PET-OMat-S (machine-learned potential) run on CrMoN2 in P-3m1, No. 164 finished: Voigt–Reuss–Hill shear modulus = 184.2 GPa, E_VRH = 449.9 GPa, elastic stiffness coefficient c11 = 411.0 GPa, elastic stiffness coefficient c12 = 100.2 GPa, elastic stiffness coefficient c13 = 222.9 GPa, elastic stiffness coefficient c33 = 653.8 GPa
PBEsol run on rock-salt CaTe in Fm-3m finished: theoretical minimum direct band gap = 2.501 eV
PBEsol run on ordered Ba0.25Sr0.75SiN2 in Cm, No. 8, +3% biaxial strain in the (001) plane finished: cell volume per atom = 14.7 A^3/atom
mBJ run on ordered Sn0.5Ge0.5S2 in I-4, No. 82, +2.4% uniaxial strain along [100] (remark: doubtful) finished: orientationally averaged effective hole mass (harmonic average) = 0.877 m₀
SevenNet-l3i5 (machine-learned potential) run on YLuAl2O6 in I-42m, No. 121 finished: cell volume per atom = 10.1 A^3/atom
PBEsol+D3(BJ) run on InGa2P3 in Imm2 finished: cell volume per atom = 21.6 A^3/atom
PBE+U run on Rb3PtMnO4 in Cmcm finished: E_form = -1.58 eV atom⁻¹
AM05 run on BiRuO3 in R3m, No. 160 finished: DOS near EF (about ±0.2 eV) = 0.669 states/eV per atom, maximum site-projected spin moment = 0.000 Bohr magnetons